Compound & Symmetry & Method & Result \\
\hline
Al1 Ce1 & #63 & r²SCAN & volume 25.0 Å³/atom \\
Ge1 Se6 Si1 Tl4 & #1 & r2SCAN+rVV10 & convex hull distance ΔE_hull 0.0 meV/atom; cohesive energy 3.36 eV/atom; crystal density 6.70 g/cc; energy of formation including the spin-orbit interaction -0.442 eV/atom \\
C₆H₆CuIN₂O & #14 & r2SCAN+rVV10 shifted to the HSE06 gap & calculated onset energy in excess of the band gap E_g 0.57 eV; direct optical absorption onset E_onset at 10 μm⁻¹ 3.08 eV; α at 589 nm (direct transitions only) 0.36 per μm; limiting efficiency of a 0.5-micrometre-thick solar cell based on the direct absorption spectrum 14.4 % \\
Mg1 Si2 Sr1 & #62 & r²SCAN & electric field gradient (EFG) V_zz at strontium nuclei -2.96 ×10²¹ V/m²; η_Q(Sr) 0.77; magnitude of the Sr quadrupole coupling constant 21.8 MHz; highest Sr NQR frequency 3.45 MHz; electric field gradient (EFG) V_zz at magnesium nuclei 0.61 ×10²¹ V/m²; η_Q(Mg) 0.94 \\